First-principles data

Task: estimate the rev-vdW-DF2 result for the reaction (Cp)* → CHCHCHCHCH* on Al-terminated NiAl(100) (remark: this method missed its lab check).
Answer: activation barrier relative to the adsorbed reactant 1.61 eV